Simulation summary

Q: What does HSE06@PBE give for InGa$_{5}$P$_{5}$As (P3m1) (under uniaxial strain of -1% in the [0001] direction)?
A: The calculated band gap is 1.56 eV.

Q: What does LDA give for VTiCN (P4/mmm)?
A: The unit-cell edge length a is 2.946 Å, the lattice constant c is 4.108 Å, the volumetric mass density is 5.815 g/cm^3 and the mean NN distance is 2.054 Å.

Task: estimate the LDA result for CoNi$_{2}$Si$_{6}$ (Cmcm).
Answer: mean atomic volume 12.5 Å³/atom

Q: What does vdW-DF-cx give for ThAl$_{2}$C (R$\bar{3}$m) (remark: doubtful: it includes the strain energy of another functional's geometry)?
A: The E$_{form}$ is 0.15 eV atom⁻¹.